Computed values

* MgLa12In3 intermetallic (P4/mmm), substitutional Hf on the La site (site 2 of 5), 4.17% Hf substitution: r²SCAN+SOC (remark: doubtful: the cells may differ in a second way, such as a distortion that only some of them made, so their differences needn't come from the stated change) mean density of states in a window of roughly ±0.4 eV centred on EF 1.154 states/eV per atom
* GeSbTe3, sheet: r2SCAN meta-GGA mean density of states in a window of roughly ±0.4 eV centred on EF 0.477 states/eV per atom
* Au2Ni3Sn2 (R-3m): r2SCAN meta-GGA mean density of states in a window of roughly ±0.4 eV centred on EF 0.472 states/eV per atom
* Zr2Sn intermetallic (Pnma), neutral Sn-on-Zr antisite (site 2 of 2), 24 atoms per supercell: v2-sregTM mean density of states in a window of roughly ±0.4 eV centred on EF 0.773 states/eV per atom
* ScCu2Si (scandium copper silicide) (Cmcm), neutral Si-on-Cu antisite, 32 atoms per supercell: HISS mean density of states in a window of roughly ±0.4 eV centred on EF 0.226 states/eV per atom
* Ba2Sr3Ga5Sn intermetallic (P-6m2): r2SCAN meta-GGA mean density of states in a window of roughly ±0.4 eV centred on EF 0.319 states/eV per atom
* CoAg2Cu intermetallic (P3m1), substitutional Pd on the Cu site (next to 3 Ag and 9 Cu), 16.7% Pd substitution: DFT (PBEsol) mean density of states in a window of roughly ±0.4 eV centred on EF 0.610 states/eV per atom, spin polarization near the Fermi level -49.14 %, cell spin magnetic moment 10.22 μB, maximum local spin moment 1.789 μB
* Sc3ZrSb2 (scandium zirconium antimonide) (P-4m2): r2SCAN meta-GGA mean density of states in a window of roughly ±0.4 eV centred on EF 0.786 states/eV per atom
* SnCoGe (tin cobalt germanide) (F-43m), substitutional Pb on the Ge site, substituted fraction x = 1/8: DFT-LDA mean density of states in a window of roughly ±0.4 eV centred on EF 0.611 states/eV per atom
* Ag3Sb (silver antimonide) (P6_3/mmc): r2SCAN meta-GGA mean density of states in a window of roughly ±0.4 eV centred on EF 0.262 states/eV per atom, isotropic shear modulus μ (Hill approximation) 17.87 GPa, Young's modulus (Voigt–Reuss–Hill average) 50.17 GPa, C11 104.1 GPa, C12 76.69 GPa, C13 76.36 GPa
* Sc3GeS2 (P-3m1), substitutional Bi on the Ge site, substituted fraction x = 1/4: r2SCAN meta-GGA mean density of states in a window of roughly ±0.4 eV centred on EF 0.398 states/eV per atom
* Hf2TiTe6 (P-3m1): r2SCAN meta-GGA mean density of states in a window of roughly ±0.4 eV centred on EF 0.314 states/eV per atom
* B7N5P2 (R3m), substitutional Te on the P site (site 1 of 2), 16.7% Te substitution: DFT (PBEsol) mean density of states in a window of roughly ±0.4 eV centred on EF 0.097 states/eV per atom
* Ta2WSnS8 (tantalum tungsten tin sulfide) (P1): optB88-vdW mean density of states in a window of roughly ±0.4 eV centred on EF 0.379 states/eV per atom
* Co2AlGe (P4/mmm), neutral Ge vacancy, 32-atom cell: HSEsol mean density of states in a window of roughly ±0.4 eV centred on EF 0.282 states/eV per atom
* MgLaRh4 intermetallic (F-43m): LAK mean density of states in a window of roughly ±0.4 eV centred on EF 0.885 states/eV per atom
* Ti2Ta2Ru3Cu intermetallic (R3m), neutral Ta-on-Ru antisite (site 2 of 3), 32 atoms per supercell: r²SCAN+D3(BJ)-ATM mean density of states in a window of roughly ±0.4 eV centred on EF 0.532 states/eV per atom
* Ta5VSn2 intermetallic (P-4m2): r²SCAN+SOC mean density of states in a window of roughly ±0.4 eV centred on EF 1.018 states/eV per atom
* Ta2NbWC3 (tantalum niobium tungsten carbide) (R3m), substitutional Ti on the Nb site, substituted fraction x = 1/4: DFT (PBEsol) mean density of states in a window of roughly ±0.4 eV centred on EF 0.394 states/eV per atom
* PtLa4SeS2 (P2/m), substitutional Te on the Se site, substituted fraction x = 1/4: optB88-vdW mean density of states in a window of roughly ±0.4 eV centred on EF 0.613 states/eV per atom
* CoCuSnBi intermetallic (P3m1): DFT (PBEsol) mean density of states in a window of roughly ±0.4 eV centred on EF 0.637 states/eV per atom
* Y2Rh3Si (yttrium rhodium silicide) (P6_3/mmc): r²SCAN+SOC mean density of states in a window of roughly ±0.4 eV centred on EF 0.491 states/eV per atom
* Hf8C3N4 (C2/m), substitutional Zr on the Hf site (next to 1 C and 4 N), substituted fraction x = 1/16: DFT (PBEsol) mean density of states in a window of roughly ±0.4 eV centred on EF 0.240 states/eV per atom
* CuAl2-type Cr2B, substitutional Cl on the B site, substituted fraction x = 1/8: SG4 mean density of states in a window of roughly ±0.4 eV centred on EF 0.871 states/eV per atom